Calculated properties

At the r2SCAN+rVV10 level, orthorhombic GdIrGe (gadolinium iridium germanide) (#62) shows a mass per unit volume of 12.42 g/cm^3, an energy above the convex hull of competing phases of -25 meV/atom, an energy of cohesion of 6.27 eV atom⁻¹ and a density of states at the Fermi level of 0.40 per eV per atom.

When BP (F-43m) is measured, the cohesive energy is 984 kJ/mol (heats of formation). When BP (cubic, F-43m) is measured, the density is 2.97 g/cm³ (theoretical density). At the r2SCAN level, wurtzite BP (P63mc) shows a mass per unit volume of 2.98 g/cm^3, an energy above the convex hull of competing phases of 14 meV/atom and an energy of cohesion of 5.25 eV atom⁻¹.

According to r2SCAN+rVV10, monoclinic Cs2TaNiTe4 (cesium tantalum nickel telluride) (#15) has a mass per unit volume of 5.50 g/cm^3, an energy above the convex hull of competing phases of 54 meV/atom and an energy of cohesion of 3.86 eV atom⁻¹.

According to r2SCAN, orthorhombic CaAl4S7 (calcium aluminum sulfide) (#31) has a mass per unit volume of 2.15 g/cm^3, an energy above the convex hull of competing phases of 53 meV/atom and an energy of cohesion of 4.52 eV atom⁻¹.

At the r2SCAN+U level, monoclinic Al4Ca12Fe3O48SbSi4Zr8 (#5) shows a mass per unit volume of 4.14 g/cm^3 and an energy above the convex hull of competing phases of 25 meV/atom.

According to r2SCAN+rVV10, triclinic SbSe4Te (#2) has a mass per unit volume of 4.83 g/cm^3, an energy above the convex hull of competing phases of 89 meV/atom and an energy of cohesion of 2.72 eV atom⁻¹.

According to r2SCAN, rhombohedral YBiO3 (yttrium bismuth oxide) (#161) has a mass per unit volume of 7.23 g/cm^3, an energy above the convex hull of competing phases of 65 meV/atom and an energy of cohesion of 5.52 eV atom⁻¹.

In experiments on UFe4Al8 (I4/mmm), the density is 5.85 g/cm³ (ThMn12 type). According to r2SCAN, tetragonal intermetallic UFe4Al8 (#139) has a mass per unit volume of 5.88 g/cm^3, an energy above the convex hull of competing phases of -27 meV/atom, an energy of cohesion of 4.38 eV atom⁻¹ and a density of states at the Fermi level of 0.53 per eV per atom.

According to r2SCAN+rVV10, orthorhombic intermetallic Sr2Au3Cd5 (#36) has a mass per unit volume of 9.32 g/cm^3, an energy above the convex hull of competing phases of 31 meV/atom, an energy of cohesion of 2.65 eV atom⁻¹ and a density of states at the Fermi level of 0.45 per eV per atom.

At the r2SCAN+rVV10 level, hexagonal Pd2SnSb (palladium tin antimonide) (#187) shows a mass per unit volume of 9.39 g/cm^3, an energy above the convex hull of competing phases of -3 meV/atom, an energy of cohesion of 4.27 eV atom⁻¹ and a density of states at the Fermi level of 0.35 per eV per atom.

At the r2SCAN+rVV10 level, Nb9O21(AsO4) (C2) shows a mass per unit volume of 4.63 g/cm^3, an energy above the convex hull of competing phases of 2 meV/atom and an energy of cohesion of 6.64 eV atom⁻¹.

At the r2SCAN level, AuSc7Hf16N16 (Fmmm) shows a mass per unit volume of 10.56 g/cm^3, an energy above the convex hull of competing phases of 262 meV/atom, an energy of cohesion of 6.73 eV atom⁻¹ and a density of states at the Fermi level of 0.43 per eV per atom.